{"compound": "OH-terminated amorphous SiO2 (4.1 OH nm⁻²)", "system": "reaction C3H9Si* + NH3 → C3H11NSi + H* at a full inhibitor layer of (dimethylamino)trimethylsilane (bound by SiMe3(NMe2) + H* → SiC3H9* + C2H7N; 2.8 per nm²), supercell area of 1.45 nm²", "method": "HSE06-D3(BJ)//r2SCAN+rVV10", "remark": "r2SCAN+rVV10 missed its lab check on layers' densities and losses; one patch of a glass that a learned potential made; the slab has a lower form", "activation barrier (from the adsorbed state) [eV]": 1.27, "transition-state energy (relative to the separated reactants) [eV]": 0.94, "reaction energy (from the separated reactants to the adsorbed products) [eV]": 0.23, "reaction energy (from the separated reactants to the separated products) [eV]": 1.15, "desorption energy of the gaseous product [eV]": 0.92}
{"compound": "Si0.5Ge0.5(100)-(2×1) with the dangling bond of each dimer atom saturated by one H", "system": "reaction aniline → NHPh* + H* (by N-H scission, opening one of the surface's Si-Ge bonds), supercell area of 1.22 nm²", "method": "rev-vdW-DF2//r2SCAN+rVV10", "remark": "r2SCAN+rVV10 missed its lab check on barriers; one random arrangement of the alloy", "activation barrier (from the adsorbed state) [eV]": 0.84, "transition-state energy (relative to the separated reactants) [eV]": 0.45}
{"compound": "2×1-reconstructed clean Si(001) surface at +3.0% biaxial in-plane strain", "system": "reaction SiHCl3(g) → SiHCl2* + Cl* (dissociative adsorption; the two halves go to the two atoms of one dimer) at whichever two nearby dimer atoms give the lowest path (bare Si and bare Si), surface supercell of 2.51 nm²", "method": "rev-vdW-DF2//r2SCAN+rVV10", "remark": "r2SCAN+rVV10 missed its lab check on barriers; a barrierless path may exist", "activation barrier (from the adsorbed state) [eV]": 0.13, "transition-state energy (relative to the separated reactants) [eV]": -0.25, "reverse barrier [eV]": 2.08, "overall barrier (largest rise from any state to a later one) [eV]": 0.13}
{"compound": "β-Si3N4(10-10) functionalized with 4.5 NH2 and 4.5 NH per square nanometer", "system": "reaction NH2* + aniline → NHPh* + NH3 (surface group's replacement), simulation cell of area 1.32 nm²", "method": "r2SCAN+rVV10", "remark": "not checked against measurements", "activation barrier (from the adsorbed state) [eV]": 1.73, "transition-state energy (relative to the separated reactants) [eV]": 0.86, "reverse barrier (from the adsorbed products) [eV]": 1.28, "overall barrier (largest rise from any state to a later one, desorption included) [eV]": 1.73}
{"compound": "bare α-Al2O3(0001)", "system": "ligand transfer O* + BBr3 → O-BBr2* + Br*, which hands Br to a top Al atom (originally bonded to 3 O), 1.37 nm² cell", "method": "HSE06-D3(BJ)//r2SCAN+rVV10", "remark": "not checked against measurements", "activation barrier (from the adsorbed state) [eV]": 0.15, "transition-state energy (relative to the separated reactants) [eV]": -0.89, "reverse barrier [eV]": 2.59, "overall barrier (largest rise from any state to a later one) [eV]": 0.15}
{"compound": "pristine Ru(0001) surface", "system": "reaction BCl3 → BCl2* + Cl* (dissociative adsorption), surface supercell of 1.01 nm²", "method": "r2SCAN+rVV10", "remark": "this method missed its lab check on barriers", "activation barrier (from the adsorbed state) [eV]": 0.02, "transition-state energy (relative to the separated reactants) [eV]": -1.94, "reverse barrier [eV]": 0.97}